The (010) facet of Ag5F6 (C2/m) (t_film = 9.7 Å) was studied in HISS (remark: doubtful: it includes the strain energy of another functional's geometry), where its surface energy equals 0.53 J/m2. The (001) facet of V2Hf2C3 (C2/m) (t_film = 14.9 Å) was studied in HSE06 (remark: doubtful: it includes the strain energy of another functional's geometry), where its surface energy equals 2.15 J/m2. Within HSE06, the (11-20) facet of ordered Mg0.5Zn0.5S (P3m1) (t_film = 5.8 Å) is found to have a calculated band gap of 4.10 eV. The Bi_{Pt} defect (next to 1 S, 2 Se and 3 Te) in Pt2S2SeTe (Cm) (1/12 substitution) was studied in r2SCAN (remark: doubtful: it includes the strain energy of another functional's geometry), where its substitution energy equals 1.53 eV. Within MS2, Sn5Si3C4Ge4 (Cm) is found to have a calculated band gap of 0.00 eV. Within r²SCAN+SOC, the (110) facet of MoPAs (C2/m) (t_film = 11.8 Å) (remark: doubtful: it includes the strain energy of another functional's geometry) is found to have a surface energy of 1.29 J/m2. The (10-11) surface of Cu2SnP2 (P-3m1) (8.8 Å film) was studied in r²SCAN+D3(BJ), where its work function equals 4.49 eV. Within r²SCAN+rVV10, Y3LaSi4 (Cm) (remark: doubtful: it includes the strain energy of another functional's geometry) is found to have a formation energy of -0.87 eV/atom. Within PBEsol, the La_{Ta} defect in MAX-phase GaTa2C (1/16 substitution) is found to have a substitution energy of 2.53 eV. Within r2SCAN, AlScGaIn3P6 (C2) is found to have a volume of 23.9 Å³/atom. The O_{N} defect (next to 3 Al and 1 Sc) in AlGaScN3 (P63mc) (1/18 substitution) was studied in r²SCAN+D3(BJ), where its substitution energy equals -0.82 eV. A neutral In vacancy (site 2 of 5) in In5GaP5Sb (Pmm2) (24-atom cell) was studied in r2SCAN, where its mean outward shift of the defect site's first shell of neighbours equals -0.471 Å and its largest shift of a host atom equals 0.658 Å. Within PBEsol, Mg2Pd (I4/mcm) (remark: without LO-TO splitting) is found to have a highest zone-center phonon of 286 cm-1. Sn3NiRh2La3 (P-62m) was studied in r2SCAN, where its formation energy equals -0.85 eV/atom. A sheet of ordered GeS0.5Te0.5 (Pmc21) (1-layer slab) was studied in HSE06, where its electron effective mass equals 0.58 m_e. Within rev-vdW-DF2, the In_{Ga}^0 defect in AlGaIn2Sb4 (P-4m2) (vs. pure elements, 32 atoms/cell) (remark: doubtful: it includes the strain energy of another functional's geometry) is found to have a formation energy of 0.22 eV. The (001) facet of InSc2N (Cmcm) (t_film = 4.5 Å) was studied in r2SCAN, where its work function equals 3.21 eV. Within B3LYP, the Sb_{Si} defect in CuBa2Si2O7 (P-421m) (1/8 substitution) is found to have a net spin moment of the cell of 3 μB and a largest spin moment on one atom of 0.746 μB. The Sc_{Ga}^0 defect in Ga2Ru2Sc (P4/mbm) (calculated in a cell of 30 atoms) was studied in PBEsol, where its density of states within about 0.4 eV of the Fermi level equals 0.449 states/eV per atom. Within TM, BiAg4Ca4Sb3 (Pm) (remark: doubtful: it includes the strain energy of another functional's geometry) is found to have a formation energy of -0.65 eV/atom. The Nb_{Ta} defect in CuTa4Te4Se4 (I-4m2) (1/8 substitution) was studied in PBEsol, where its lattice constant a equals 7.578 Å, its lattice constant c equals 10.75 Å, its mean distance from the doped site to its 3 nearest neighbours equals 2.551 Å and its change in volume per atom equals 0.099 %. The (10-10) facet of CrHfP (P-62m) (t_film = 22.7 Å) was studied in PBEsol, where its surface energy equals 2.63 J/m2. Within optB88-vdW, a (100) film of Al3ZnBa (ca. 13 Å thick, outermost zinc exchanged for cadmium) (remark: doubtful) is found to have a density of states within about 0.2 eV of the Fermi level of 0.436 states/eV per atom. Within r2SCAN, cubic titanium carbide is found to have a density of states within about 0.4 eV of the Fermi level of 0.134 states/eV per atom, a shear modulus (Hill average) of 193.0 GPa, a Young's modulus (Hill average) of 464.8 GPa, an elastic constant C11 of 523.4 GPa, an elastic constant C12 of 131.2 GPa and an elastic constant C44 of 191.0 GPa. In experiments on TiC (Fm-3m), the shear modulus is 186 GPa (face centered cubic), the Young's modulus is 430 GPa (rocksalt), the C11 is 500 GPa (NaCl structure), the C12 is 110 GPa (single crystal) and the C44 is 175 GPa (NaCl structure). Within PBEsol, In2Mg2Ca2Ba (R-3m) is found to have a lowest optical phonon at the zone centre (negative if imaginary) of 59.61 cm⁻¹. Within PBEsol, a (110) film of CuAuYMg (ca. 7 Å thick, outermost gold exchanged for palladium) (remark: doubtful) is found to have a density of states within about 0.2 eV of the Fermi level of 0.673 states/eV per atom. Within SOGGA, Mn2AlSi (I4/mmm) is found to have a magnetic moment of 1.06 μB/atom. The (11-20) facet of In4HgP4S (R3m) (t_film = 8.3 Å) was studied in N12-SX, where its calculated smallest direct gap equals 2.172 eV. Within MACE-MPA-0 (machine-learned potential), La5SiTe4 (I4/m) is found to have a lowest optical phonon at the zone centre (negative if imaginary) of 52.70 cm⁻¹. The Pt_{Cu} defect in Cu4YMg (F-43m) (1/16 substitution) was studied in PBEsol, where its density of states within about 0.4 eV of the Fermi level equals 0.476 states/eV per atom. Within N12, NbSi7C8 (P-4m2) is found to have a density of states within about 0.4 eV of the Fermi level of 0.262 states/eV per atom. ScTe2 (Immm) was studied in r2SCAN, where its elastic Debye temperature equals 235.8 K.